DFT (PBEsol) gives KRb3Ag4Se4 (I4mm, tetragonal) a longitudinal sound velocity vl (polycrystalline) of 2.843 km s⁻¹, a polycrystalline transverse sound velocity of 1.536 km s⁻¹ and an elastic Debye temperature θD of 170.9 K.
HSE06 hybrid DFT predicts that ScCoPdIn (F-43m) has a longitudinal sound velocity vl (polycrystalline) of 4.858 km s⁻¹, a polycrystalline transverse sound velocity of 2.680 km s⁻¹ and an elastic Debye temperature θD of 346.2 K.